Computed values

monoclinic W₂Pt₂S₆TeSe [Cm] by GFN1-xTB (tight binding) (remark: without LO-TO splitting) → highest zone-center phonon 434 cm⁻¹
tetragonal YCo₂Al₂ [I4/mmm] by HSE06 (remark: without LO-TO splitting) → highest zone-center phonon 338 cm⁻¹
tetragonal CoAuCu₂In₈ [I4/mmm] by PET-OMat-S (machine-learned potential) (remark: without LO-TO splitting) → highest zone-center phonon 185 cm⁻¹
monoclinic C₁₂H₆Se₆ [C2/c] by rVV10 (remark: without LO-TO splitting) → highest zone-center phonon 3139 cm⁻¹
H8P2ClF [F-43m] by WC (remark: without LO-TO splitting) → highest zone-center phonon 2244 cm⁻¹
tetragonal Pb₄Zr₃O₁₀ [I4/mmm] by PBEsol (remark: without LO-TO splitting) → highest zone-center phonon 733 cm⁻¹
orthorhombic Mn₃Ir₁₃ [Amm2] by PET-OMat-S (machine-learned potential) (remark: not the ground state; without LO-TO splitting) → highest zone-center phonon 221 cm⁻¹
trigonal ordered SnTe₀.₂₅S₁.₇₅ [P3m1], -1.5% (0001) biaxial strain by r2SCAN+D3(BJ) (remark: without LO-TO splitting) → highest zone-center phonon 340 cm⁻¹
monoclinic AuNCO [Pm] by rev-vdW-DF2 (remark: without LO-TO splitting) → highest zone-center phonon 2114 cm⁻¹
orthorhombic Nb₂WTiO₈ [Cmmm] by SevenNet-0 (machine-learned potential) (remark: without LO-TO splitting) → highest zone-center phonon 567 cm⁻¹
tetragonal Ga₇N₅P₂ [I4̄m2] by PET-MAD-S 1.6 (machine-learned potential) (remark: without LO-TO splitting) → highest zone-center phonon 627 cm⁻¹
tetragonal Co₂Pd₂Cu [I4mm] by PET-OMat-S (machine-learned potential) (remark: without LO-TO splitting) → highest zone-center phonon 254 cm⁻¹
Zn2CdHgSe4 [I-42m] by PET-OMAD-S (machine-learned potential) (remark: without LO-TO splitting) → highest zone-center phonon 206 cm⁻¹
tetragonal Ti₂Fe [I4/mmm] by PET-OMat-S (machine-learned potential) (remark: without LO-TO splitting) → highest zone-center phonon 348 cm⁻¹
tetragonal AgPbTeF [P4/nmm] by r2SCAN (remark: without LO-TO splitting) → highest zone-center phonon 231 cm⁻¹
rhombohedral ordered PbSi₀.₂₅Ge₀.₇₅ [R3m] by SevenNet-l3i5 (machine-learned potential) (remark: doubtful: it relaxed to a cell whose proportions differ from the given one's by over 8%; without LO-TO splitting) → highest zone-center phonon 318 cm⁻¹
C15 ZrCo₂, +1.5% biaxial (001) strain at constant perpendicular cell length by MACE-MPA-0 (machine-learned potential) (remark: without LO-TO splitting) → highest zone-center phonon 260 cm⁻¹
Ga4AlSb2As3 [Imm2] by PET-MAD-S 1.6 (machine-learned potential) (remark: without LO-TO splitting) → highest zone-center phonon 359 cm⁻¹
trigonal ordered Hf₀.₅Ti₂.₅C₂ [P3m1] by PET-OMat-S (machine-learned potential) (remark: without LO-TO splitting) → highest zone-center phonon 641 cm⁻¹
trigonal Ca₃MnBi₂O₉ [P3̄m1] by CHGNet 0.3.0 (machine-learned potential) (remark: without LO-TO splitting) → highest zone-center phonon 555 cm⁻¹
cubic TiRhAuSn [F4̄3m] by PET-MAD-S 1.6 (machine-learned potential) (remark: without LO-TO splitting) → highest zone-center phonon 177 cm⁻¹
FePdAl2 [P4/mmm] by r2SCAN (remark: without LO-TO splitting) → highest zone-center phonon 443 cm⁻¹
orthorhombic Zr₃Fe₂Cu [Cmmm] by EAM (force field) (remark: without LO-TO splitting) → highest zone-center phonon 263 cm⁻¹
tetragonal Na₂ScH₅ [P4/mmm] by N12 (remark: without LO-TO splitting) → highest zone-center phonon 1936 cm⁻¹
tetragonal CoPd₄Zn [P4/mmm] by PBEsol (remark: without LO-TO splitting) → highest zone-center phonon 236 cm⁻¹
TiMo4Al [C2/m] by EAM (force field) (remark: without LO-TO splitting) → highest zone-center phonon 302 cm⁻¹
CdLi2SiTe4 [I-42m] by AM05 (remark: without LO-TO splitting) → highest zone-center phonon 374 cm⁻¹
Fe3CoNi4 [P4/mmm] by EAM (force field) (remark: without LO-TO splitting) → highest zone-center phonon 306 cm⁻¹
rhombohedral lithium scandate [R3̄m] by B3LYP (remark: without LO-TO splitting) → highest zone-center phonon 813 cm⁻¹
cubic Li₂RhGa [F4̄3m] by r2SCAN (remark: without LO-TO splitting) → highest zone-center phonon 436 cm⁻¹
C10H20MgO12 [P-1], at 1.5 GPa by rVV10 (remark: without LO-TO splitting) → highest zone-center phonon 3442 cm⁻¹
trigonal Ta₃CrAl₂C₂ [P3m1] by SevenNet-l3i5 (machine-learned potential) (remark: without LO-TO splitting) → highest zone-center phonon 642 cm⁻¹